Computed values

a substrate-free ZrO2 film with a thickness of 6 cation layers, cut parallel to the (010) plane of the polar Pca21 crystal (uncapped slab with 1×2 periodicity, polar axis ∥ c) was studied in one-shot HSE06 on r2SCAN+rVV10 orbitals and geometries (remark: not checked against measurements; the k-mesh can miss a band edge), where its EA (bulk band edge, higher-vacuum-level surface) equals 3.48 eV and its electron affinity χ of the lower-E_vac face, referenced to the bulk conduction band minimum equals 2.78 eV.
Within r2SCAN+rVV10, a slab model of the monoclinic Hf0.5Zr0.5O2 (-111) surface (P21/c, free-standing, 5 cation layers) (44 Å² in-plane cell with alternate Hf and Zr layers, 1 O replaced by 1 × 2 Cl at each of the two surfaces) (remark: not checked against measurements; the k-mesh can miss a band edge) is found to have an EA (bulk band edge, higher-vacuum-level surface) of 3.80 eV and an electron affinity χ of the lower-E_vac face, referenced to the bulk conduction band minimum of 3.77 eV.